Simulation summary

We ran DD-PBE0 on HSE06 geometries on a Te atom occupying a P lattice site neighboring a vacant Ga site (Te$_{\mathrm{P}}$–Va$_{\mathrm{Ga}}$) in gallium monophosphide (charge +1, spin 3/2, about C3v symmetry, nucleus: P with 4 Ga at 2.36 to 2.37 Å, 3.79 Å from the atom with the most spin, mean of 3 alike) (remark: the ground state is unsure; the isotropic part lacks core polarization) and found that its isotropic component of the phosphorus-31 hyperfine tensor is 13.0 MHz and its ³¹P dipolar HFC A$_{dip}$ (A∥ = A$_{iso}$ + 2A_dip) is 6.57 MHz.
When a Sn atom occupying an In lattice site neighboring a vacant P site (Sn$_{\mathrm{In}}$–Va$_{\mathrm{P}}$) in indium monophosphide (charge +1, spin 1/2, about Cs symmetry, nucleus: P with 3 In at 2.57 Å and 1 Sn at 2.61 Å, 4.83 Å from the atom with the most spin) is calculated with PBEsol on HSE06 geometries (remark: this charge is never the stable one; the isotropic part lacks core polarization; in a test radical the isotropic part was over 25% off the all-electron value), the isotropic component of the phosphorus-31 hyperfine tensor is 81.6 MHz and the ³¹P dipolar HFC A$_{dip}$ (A∥ = A$_{iso}$ + 2A_dip) is 8.66 MHz.
We ran HSE on a Hf atom occupying a Ge lattice site neighboring a P atom occupying a Ge lattice site (Hf$_{\mathrm{Ge}}$–P$_{\mathrm{Ge}}$) in α-quartz germanium(IV) oxide (P3$_{1}$21) (charge 0, spin 1/2, about C1 symmetry, nucleus: P with 4 O at 1.53 to 1.56 Å, part of the defect, 3.55 Å from the atom with the most spin) (remark: this charge is never the stable one; the isotropic part lacks core polarization) and found that its isotropic component of the phosphorus-31 hyperfine tensor is -5.37 MHz and its ³¹P dipolar HFC A$_{dip}$ (A∥ = A$_{iso}$ + 2A_dip) is 1.40 MHz.
When a Mn atom occupying a Ga lattice site neighboring a P atom occupying a N lattice site (Mn$_{\mathrm{Ga}}$–P$_{\mathrm{N}}$) in gallium mononitride (charge 0, spin 2, about C3v symmetry, nucleus: P with 1 Mn at 2.24 Å and 3 Ga at 2.24 Å, part of the defect, 2.24 Å from the atom with the most spin) is calculated with DD-PBE0 on HSE06 geometries (remark: the isotropic part lacks core polarization), the isotropic component of the phosphorus-31 hyperfine tensor is -57.7 MHz and the ³¹P dipolar HFC A$_{dip}$ (A∥ = A$_{iso}$ + 2A_dip) is -16.4 MHz.
When a P atom occupying a Si lattice site neighboring a vacant Zr site (P$_{\mathrm{Si}}$–Va$_{\mathrm{Zr}}$) in zircon (ZrSiO$_{4}$) (charge 0, spin 1/2, about C1 symmetry, nucleus: P with 4 O at 1.50 to 1.57 Å, part of the defect, 3.28 Å from the atom with the most spin) is calculated with DD-PBE0 on HSE06 geometries (remark: this charge is never the stable one; the isotropic part lacks core polarization), the isotropic component of the phosphorus-31 hyperfine tensor is -0.80 MHz and the ³¹P dipolar HFC A$_{dip}$ (A∥ = A$_{iso}$ + 2A_dip) is 0.74 MHz.